Calculated properties

compound	case	theory	remark	net Bader charge on the Al atom [e]	Σq_Bader over the ligands [e]	Δz of the Al atom (positive outward) [Å]	shortest bond length between the Al atom and the surface [Å]	number of surface bonds retained by the Al atom
fluorinated α-phase Al₂O₃(0001) with 15.3 F per square nanometre	top Al atom (originally bonded to 3 O and 3 F) carrying 3 NMe2 (the surface has 3 F fewer), 1.37 nm² cell	r2SCAN+rVV10	-	2.52	-2.40	2.69	1.86	1
AlF₃ in the amorphous phase	top Al atom (originally bonded to 5 F) carrying 3 HCOO (the surface has 3 F fewer), 1.39 nm² cell	r2SCAN+rVV10	one site of one small amorphous model	2.62	-2.55	-0.09	1.78	2